Simulation summary

| formula | symmetry | system | theory | remark | result |
|---|---|---|---|---|---|
| IrLa3Ni2Sn3 | P31m, #157 | neutral antisite Ir on the La sublattice (Ir_{La}), 27-atom cell | r²SCAN+SOC | - | density of states within about 0.4 eV of the Fermi level 0.514 states/eV per atom |
| I2KTl | R-3m, #166 | (11-20) facet, 4.9 Å film | HSE | - | electron affinity 1.8 eV |
| Y6CoCu5 | C2/m | Au substituting for Cu (site 2 of 3), 1 in 10 | AM05 | - | density of states within about 0.4 eV of the Fermi level 0.732 states/eV per atom |
| Al3Ca2MgZn4 | C222, #21 | Si dopant on an Al site (Si_{Al}) (5-fold site), 1 in 9 | GGA-PBEsol | - | substitution energy -0.4 eV |
| Ag2AlTi | P4/mmm, #123 | (110) facet, 4.2 Å film | r²SCAN+rVV10 | - | net magnetic moment 0.4 μB/atom |
| La3STe2 | P-3m1, #164 | P dopant on a Te site (P_{Te}), 1 in 8 | PET-MAD-S 1.6 (machine-learned potential) | - | substitution energy -0.1 eV |
| L12 PdCu3 | Pm-3m | Ir substituting for Cu, 1 in 24 | r²SCAN | - | substitution energy 0.9 eV |
| AsSTh | P4/nmm, #129 | neutral C in an interstitial position (C_{i}), 24-atom cell | DFT-LDA | - | density of states within about 0.4 eV of the Fermi level 0.284 states/eV per atom |
| Nb4Pt5Ge5 | C2 | neutral Pt vacancy (7-fold site), 28-atom cell, from the pure elements | revTPSS | doubtful: it includes the strain energy of another functional's geometry | formation energy 2.1 eV |
| AtFPb | P4/nmm, #129 | freestanding sheet, 1 layer | MGGAC | - | electron affinity 4.0 eV |
| AgAlCuS4Tl | I-4, #82 | - | PBEsol+D3(BJ) | doubtful: it includes the strain energy of another functional's geometry | energy of mixing from Ag2TlAlS4 and Cu2TlAlS4 in the I-4 structure -4.098 meV/atom |
| IrMoTaTi | F-43m, #216 | - | PET-MAD-S 1.6 (machine-learned potential) | - | lowest optical phonon at the zone centre (negative if imaginary) 137.6 cm⁻¹ |